First-principles data

Task: estimate the r²SCAN+D3(BJ) result for F6NO2Ru in #65 (at p = 3 GPa).
Answer: net magnetic moment 0.30 μB per atom

Task: estimate the DFT-PBEsol result for GaAlBN3 in Imm2.
Answer: mean electron effective mass 0.42 electron masses

Q: What does r²SCANh give for As2In2KORb in #8 ([010]–[100] shear strain: +2.25%)?
A: The calculated band gap is 1.69 eV.

Q: What does DFT-PBEsol give for Al4As4B3P3 in #160?
A: The hole mass (harmonic mean over directions) is 0.298 m_e, the shear modulus (Hill average) is 56.74 GPa, the Young's modulus (Hill average) is 141.6 GPa, the elastic constant C11 is 166.1 GPa and the elastic constant C12 is 47.11 GPa.